Sc3RhAl3Si2 (space group P-62m)
functional: SevenNet-l3i5 (machine-learned potential)
atomic volume: 17.1 Å^3/atom

PdNiP, (100) film, about 14 Å thick (on the ordered crystal's own axes), with Mn for the outermost Ni
functional: PBEsol
work function: 4.69 eV

PtV$_{2}$Te$_{6}$, isolated sheet
functional: PBEsol
work function: 4.85 eV

Y6SbTe3S2 (space group C2/m), (010) surface, 12.3 Å film
functional: HSE06
calculated E$_{gap}$: 0.00 eV

In$_{2}$Al$_{3}$P$_{5}$ (space group C2, #5), Ge incorporated on the In sublattice (GeIn), 1 of 6 replaced
functional: MS0
remark: doubtful: it includes the strain energy of another functional's geometry
energy of substitution: 1.54 eV

Se2Cl (space group C2/m), Te substituting for Se (3-fold site), 1 in 24
functional: LDA
remark: doubtful: it includes the strain energy of another functional's geometry
energy of substitution: -0.07 eV

PoBiBr (space group P3m1), sheet, 1 layer
functional: HSE06+D3(BJ)
calculated E$_{gap}$: 1.99 eV

φ-AgIn$_{2}$ (space group I4/mcm, #140), Ti incorporated on the In sublattice (TiIn), 1 of 16 replaced
functional: MS0
near-Fermi-level density of states (DOS, window half-width ≈ 0.4 eV): 0.414 states/eV per atom
spin polarization P close to the Fermi level: 6.58 %
M$_{tot}$ per cell: 1.755 μ_B
largest local magnetic moment (spin contribution): 1.344 μ_B

BaAuIn$_{2}$Si (space group I4mm, #107), neutral Ba vacancy (VBa), 25-atom supercell, referenced to the pure elements
functional: PBEsol
remark: doubtful
defect formation enthalpy ΔH$_{f}$: 3.45 eV

AuNb3N (space group R-3m, #166), substitutional In on the Au site (In_{Au}), 1 out of 7
functional: HSE06
energy of substitution: 0.51 eV

Ba5Sr4 (space group I4/mmm), neutral Sr-on-Ba antisite (next to 4 Ba and 4 Sr), 27-atom cell
functional: optB88-vdW
near-Fermi-level density of states (DOS, window half-width ≈ 0.4 eV): 1.431 states/eV per atom

Ta$_{3}$B$_{2}$ (space group P4/mbm, #127), vanadium incorporated on the Ta sublattice (12-fold site), 1 of 18 replaced
functional: HSE06
near-Fermi-level density of states (DOS, window half-width ≈ 0.4 eV): 0.225 states/eV per atom